Simulation summary

Formula  Symmetry  Theory  450 nm reflectance [%]  550 nm reflectance [%]  633 nm reflectance [%]  650 nm reflectance [%]
Au5 Ba6 P1  Immm, orthorhombic  r²SCAN  26  38  47  48